Computed values

Formula	Symmetry	Method	Result	measured
TiO2	P2/m	r²SCAN	theoretical density 4.06 g/cc; energy relative to competing phases 39 meV/atom; atomisation energy per atom 6.74 eV/atom	TiO2 (phase not stated): cohesive energy = 1913 kJ/mol, or 6.609 eV per atom (standard enthalpy of atomisation at 298 K); TiO2 (rutile, P42/mnm): density = 4.3 g/cm³
B1 C2 N1	#160	r²SCAN	theoretical density 3.48 g/cc; energy relative to competing phases 281 meV/atom; atomisation energy per atom 6.96 eV/atom	-
Cd2 Pd1	#62	DFT-LDA	E<sub>form</sub> -0.33 eV/atom	-
C1 Re1 W1	#186	r²SCAN	theoretical density 17.66 g/cc; atomisation energy per atom 7.69 eV/atom; DOS at E<sub>F</sub> 0.65 per eV per atom	-
Cl1 Tl1	#63	r²SCAN+rVV10	effective hole mass m<sub>h</sub>* along the direction of largest mass 0.81 m₀; separation ΔE between the top valence band and the next lower band at the hole band edge 0.41 eV; minimum CB to CB+1 separation ΔE<sub>min</sub> around the CBM 0.58 eV; smallest energy separation to the next band among states near the valence band maximum 0.11 eV	Cl1 Tl1 (phase not stated): hole mass = 0.98 m_e (transverse, polaron mass, 100 ellipsoid, at 5 K or lower, cyclotron resonance)
KN3	C2/m	r²SCAN	theoretical density 2.02 g/cc; atomisation energy per atom 3.97 eV/atom	KN3 (I4/mcm): density = 2.038 g/cm³
As1 In1 Li2	#225	r²SCAN+rVV10	E<sub>form</sub> -0.43 eV/atom	-
Hf1 S3 Sn1	#148	r²SCAN+rVV10	theoretical density 5.40 g/cc; energy relative to competing phases 98 meV/atom; atomisation energy per atom 5.08 eV/atom	Hf1 S3 Sn1 (orthorhombic, Pnma): density = 5.578 g/cm³ (calculated from X-ray cell)
O4 Rb3 V1	#121	HSE	calculated direct band gap 5.19 eV	-
Al1 F6 Na3	#146	HSE	calculated direct band gap 9.31 eV	-
B1 C1 Li1	#194	r²SCAN	theoretical density 2.17 g/cc; atomisation energy per atom 5.58 eV/atom	-
Br4 Pt1 Tl2	#87	rev-vdW-DF2	theoretical density 6.22 g/cc; energy relative to competing phases 134 meV/atom	-
Ce1 Cl1 N1	#129	r²SCAN	E<sub>form</sub> -2.15 eV/atom	-
MnFe7	R-3m	r²SCAN	RMS Fermi velocity v<sub>F</sub>,rms 4.38 10⁵ m/s; difference in squared plasma frequency (majority spin minus minority spin) 14.2 eV²	-
C5 Ta4 Tb1	#166	PBEsol, quasi-harmonic to first order	average linear thermal expansion coefficient at 300 K (PBEsol) 6.2 10⁻⁶/K; average linear thermal expansion coefficient from 300 to 1000 K calculated with PBEsol 7.3 10⁻⁶/K; average Grüneisen parameter at 300 K (PBEsol) 2.00; isochoric thermal pressure coefficient at 300 K calculated with the PBEsol functional 5.32 MPa/K	-
ε-TaN	#189	HSE06, intrinsic part, bands filled at 300 K	HSE06 SHC -101 ħ/e S/cm; σ<sub>SH</sub> (HSE06, spin ∥ spin current) 13 ħ/e S/cm	-